Computed values

Compound; Space group; Theory; Remark; Result
AgCa2La; Cmcm; DFT-r2SCAN; -; ΔH_f -0.11 eV atom⁻¹
BeCl4Rb2; P2_1/m; r2SCAN+rVV10; -; "electron DOS mass m_de 0.43 mₑ; 300 K effective density of conduction-band states N_C 7e+18 cm^-3; energy separation to the next conduction band 1.40 eV; m_h 2.1 mₑ; density-of-states mass m_d* for holes 6.9 mₑ; N_V (300 K) 4.6e+20 cm^-3"
C3Er2Mo2; C2/m; DFT-r2SCAN; -; "absorptive part of the interband relative permittivity at 0.5 eV 50; absorptive part of the interband relative permittivity at 0.75 eV 37; absorptive part of the interband relative permittivity at 1 eV 35; absorptive part of the interband relative permittivity at 1.25 eV 29; absorptive part of the interband relative permittivity at 1.5 eV 22; absorptive part of the interband relative permittivity at 2 eV 14"
O8PaPuZn2; Cmmm; r2SCAN shifted to the HSE06 gap; -; "calculated E_onset − E_g 0.21 eV; absorption threshold for vertical transitions at α = 10 μm⁻¹ 2.99 eV; α at 589 nm (direct transitions only) 0.00 per μm; ideal PCE at 0.5 μm absorber thickness (direct transitions only) 14.2 %"
Fe5Li6O12; C2; r2SCAN+U; -; V/N 9.1 Å³/atom
Ba3Br5Cl; C2/c; r2SCAN+rVV10; -; VB1–VB2 splitting 0.00 eV
FeHBr4; Cc; r2SCAN+U+rVV10; -; ΔH_f -0.45 eV atom⁻¹
GeLa5Se4; I4/m; r2SCAN+rVV10; -; ΔH_f -2.08 eV atom⁻¹
Gd5In3O; I4/mcm; DFT-r2SCAN; -; "average volume of gadolinium atoms by Bader partitioning 21.6 Å^3; average volume of indium atoms by Bader partitioning 40.3 Å^3; average volume of oxygen atoms by Bader partitioning 13.7 Å^3"
N4PtTi6; Cmcm; DFT-r2SCAN; -; "Pt 5d orbital occupancy per atom 8.8; occupied Pt 5d band centre relative to E_F -4.39 eV; Ti 3d orbital occupancy per atom 2.6; occupied Ti 3d band centre relative to E_F -3.09 eV; N 2p orbital occupancy per atom 4.2; occupied N 2p band centre relative to E_F -5.42 eV"
Ca2Ge3Rh4Sn; P-4m2; DFT-r2SCAN; -; "absorption cross section per unit volume of a small sphere in water from 400 to 700 nm 25 μm²/μm³; absorption cross section per unit volume of a small sphere in water from 700 to 1350 nm 5.4 μm²/μm³"
AlGaPd2Sr; P4/nmm; DFT-r2SCAN; -; "Pd 4d orbital occupancy per atom 9.4; occupied Pd 4d band centre relative to E_F -3.52 eV; Ga 4s orbital occupancy per atom 1.4; occupied Ga 4s band centre relative to E_F -6.56 eV; Ga 4p orbital occupancy per atom 2.3; occupied Ga 4p band centre relative to E_F -2.68 eV"
VWIr6; P4/mmm; DFT-r2SCAN; -; "450 nm reflectance 67 %; 550 nm reflectance 64 %; 633 nm reflectance 66 %; 650 nm reflectance 66 %"
CoTb6Te2; Pmc2_1; r2SCAN+rVV10; 4f levels left out; calculated bandgap 0.00 eV
LaMgPt2Si2; P-3m1; DFT-r2SCAN; -; ΔH_f -1.02 eV atom⁻¹
BGaPt6Y2; R-3m; DFT-r2SCAN; -; ρλ along the worst axis 36.8 ×10⁻¹⁶ Ω m²
Ca5PbSe6; C2/m; r2SCAN+rVV10; -; "EFG V_zz (Pb) 1.03 ×10²¹ V/m²; electric field gradient asymmetry η at the lead nucleus 0.08"
CaS3Sn; P2_1/c; r2SCAN+rVV10; -; "EFG V_zz (Ca) -1.96 ×10²¹ V/m²; electric field gradient asymmetry η at the calcium nucleus 0.89; magnitude of the Ca quadrupole coupling constant 1.94 MHz; highest zero-field quadrupole resonance frequency of the Ca nuclei 0.380 MHz; EFG V_zz (Sn) -8.55 ×10²¹ V/m²; electric field gradient asymmetry η at the tin nucleus 0.88"
C20H34N2NiO4P2S4; P-1; r2SCAN+rVV10 shifted to the HSE06 gap; -; "refractive index n for 589 nm light polarised at 48° to the c axis 1.70; refractive index at 589 nm for light polarized at 39° to b 1.79; n (λ = 589 nm, E at 48° to a) 1.83"
InS8Sn3Tl3; R-3m; r2SCAN+rVV10; -; electronic density of states N(E_F) with SO coupling 0.52 per eV per atom
SbScSe3; P2_1/m; DFT-HSE06; -; calculated bandgap 1.13 eV
K2Pd3S6Th; Fmmm; r2SCAN+rVV10; -; "EFG V_zz (Th) -10.0 ×10²¹ V/m²; electric field gradient asymmetry η at the thorium nucleus 0.30; magnitude of the Th quadrupole coupling constant 752 MHz; highest zero-field quadrupole resonance frequency of the Th nuclei 222 MHz"
K2NaGaP2; Ibam; r2SCAN+rVV10; -; "band-gap shift per unit pressure 25.7 meV/GPa; calculated volumetric deformation potential of the energy gap -0.73 eV; bulk modulus B 28.4 GPa"
Ce3NiPb2Pt2Sn; Amm2; DFT-r2SCAN; -; "bare plasma frequency ω_pl 2.19 eV; RMS Fermi velocity 2.82 ×10⁵ m/s; electrical resistivity times electron MFP 32.7 ×10⁻¹⁶ Ω m²; smallest principal plasma frequency 1.71 eV; maximum plasma frequency 2.79 eV; ρλ along the most favorable axis 20.1 ×10⁻¹⁶ Ω m²"